Computed values

compound; symmetry; functional; result
La2TeO6; #19; DFT (r2SCAN); "rms displacement at 298 K (O, a) 0.095 Å; rms displacement at 298 K (O, b) 0.096 Å; rms displacement at 298 K (O, c) 0.092 Å"
LaYRu4P4; P4/mmm; DFT (r2SCAN); "rms displacement at 298 K (P, c) 0.077 Å; rms displacement at 298 K (P, perpendicular to c) 0.066 Å"